DFT results

Compound & Symmetry & Theory & Volume [Å³ per atom] \\
\hline
Hf3N4 & I-43d & SevenNet-l3i5 (machine-learned potential) & 15.7 \\